Simulation summary

| Crystal | Space group | System | Functional | Remark | Result | experiment |
|---|---|---|---|---|---|---|
| Fe2SeTe | C222 | - | PBEsol | - | N(E) within ~0.4 eV of E_F 1.290 states/eV per atom; highest spin moment of any atom 2.429 μ_B | - |
| alpha-NaS | - | -2% uniaxial deformation along [1-100] | PBE | - | mean ε_trans 0.494 % | - |
| VZrRuN3 | P-6 | - | PET-OMat-S (machine-learned potential) | - | formation enthalpy -0.41 eV atom⁻¹ | - |
| β-LaSc3B4O12 | R32 | - | PBE | - | computed E_g^dir 4.308 eV | - |
| Sn2SiC | P-6m2 | - | rev-vdW-DF2 | - | formation enthalpy 1.81 eV atom⁻¹ | - |
| SiGe | P3m1 | - | LDA | - | computed E_g^dir 0.258 eV | - |
| AuBiSn2O6 | Pmm2 | - | MACE-MPA-0 (machine-learned potential) | - | minimum optical phonon frequency ω_min at the Γ point (imaginary modes negative) -48.67 cm^-1 | - |
| SiGeO4 | P21 | - | PBE | doubtful: it includes the strain energy of another functional's geometry | formation enthalpy -2.13 eV atom⁻¹ | - |
| LaCoPS | P4/nmm | - | MACE-MPA-0 (machine-learned potential) | - | minimum optical phonon frequency ω_min at the Γ point (imaginary modes negative) 84.62 cm^-1 | - |
| zinc-blende GaP | F-43m | - | PBE0 | - | computed band gap E_g 3.02 eV | band gap = 2.26 eV (approximate) |
| Si2GeO6 | C222 | +2.4% biaxial strain in the (100) plane | HSE06@PBE | - | computed E_g^dir 6.110 eV | - |
| InNaO | P4/mmm | - | PBE | - | formation enthalpy -0.93 eV atom⁻¹ | - |
| Ga5AlN6 | P3m1 | (0001) biaxial strain, ε = -0.5% | GFN1-xTB (tight binding) | - | volume 12.8 Å^3/atom | - |
| CsCuTiN2 | P-4m2 | - | PBEsol | - | computed band gap E_g 0.43 eV | - |
| TiSnSi2O8 | P3 | - | r2SCAN | - | directionally averaged hole effective mass (harmonic mean) 1.570 m0 | - |
| Sn3SiC4 | P-43m | -1.6% biaxial strain in the (001) plane | LDA | - | static relative permittivity 12.7 | - |